First-principles data

Q: What does r²SCAN give for the (11-20) surface plane of ordered Sn0.2Ge0.8S0.2Te0.8 [R3m, No. 160] (thickness t = 8.4 Å) (remark: doubtful: it includes the strain energy of another functional's geometry)?
A: The surface energy is 0.21 J/m2.

Task: estimate the LDA result for the (100) surface of FeCl2 [P42/mnm] (8.9 Å film) (remark: not the ground state).
Answer: surface energy 0.33 J/m2

Task: estimate the PET-OMat-S (machine-learned potential) result for the (10-10) surface of TiNbAlC [P-3m1] (10.6 Å film).
Answer: surface energy 2.55 J/m2

Task: estimate the GGA-PBE result for the (11-20) surface of ScP [P63/mmc] (5.5 Å film) (remark: doubtful: it includes the strain energy of another functional's geometry).
Answer: surface energy 1.60 J/m2

Task: estimate the GGA-PBEsol result for the (0 1 0) surface plane of Pt3Ge [C2/m, No. 12] (thickness t = 3.9 Å).
Answer: surface energy 2.02 J/m2

Q: What does GGA-PBEsol give for the (1 1 0) surface plane of RuCuAl2 [Cmme, No. 67] (thickness t = 8.7 Å) (remark: doubtful: it includes the strain energy of another functional's geometry)?
A: The surface energy is 1.88 J/m2.

Task: estimate the GGA-PBEsol result for the (1 1 0) surface plane of MnFePtCo [P4mm, No. 99] (thickness t = 8.0 Å).
Answer: surface energy 2.32 J/m2

Q: What does GGA-PBE give for the (100) surface of W3GeSi5 [Fmm2] (4.6 Å film) (remark: doubtful: it includes the strain energy of another functional's geometry)?
A: The surface energy is 2.08 J/m2.

Q: What does LDA give for the (1 1 0) surface plane of rock-salt zirconium carbide [Fm-3m, No. 225] (thickness t = 6.6 Å) (remark: doubtful: it includes the strain energy of another functional's geometry)?
A: The surface energy is 3.54 J/m2.
When ZrC (Fm-3m) is measured, the mean surface energy is 0.9 J/m².

Task: estimate the GGA-PBE result for the (11-20) surface of Ga4AlSb5 [R3m] (4.4 Å film).
Answer: surface energy 0.38 J/m2

Task: estimate the PBE+D3(BJ) result for the (0 1 0) surface plane of ordered Sn0.5Ge0.5O2 [P2_12_12, No. 18] (thickness t = 10.2 Å) (remark: doubtful: it includes the strain energy of another functional's geometry).
Answer: surface energy 1.63 J/m2

Q: What does GGA-PBEsol give for the (1 0 0) surface plane of beta-Sn-type indium antimonide (thickness t = 8.7 Å)?
A: The surface energy is 0.42 J/m2.